Simulation summary

(001)-oriented La9Pt26B10 surface [I4mm]; r²SCAN; surface formation energy 1.2 J m⁻²
Rh3BO6 [Pnma], (110) surface; r²SCAN; surface formation energy 1.6 J m⁻²
(112)-oriented NaAgF4 surface [I4/mcm]; r2SCAN+rVV10; surface formation energy 0.5 J m⁻²
GdIn7Se20 [P1], (10-1) surface; r2SCAN+rVV10; surface formation energy 0.1 J m⁻²
(101)-oriented Na2CuSbS4 surface [I-4]; r²SCAN; surface formation energy 0.2 J m⁻²
(213)-oriented PbCu2O4 surface [I41/a]; r2SCAN+U; surface formation energy 1.1 J m⁻²
(111)-oriented Tl2ThTe3 surface [Fddd]; r2SCAN+rVV10; surface formation energy 0.4 J m⁻²
(101)-oriented Sr4GeTe2 surface [I-42d]; r²SCAN (remark: may be polar); surface formation energy 0.6 J m⁻²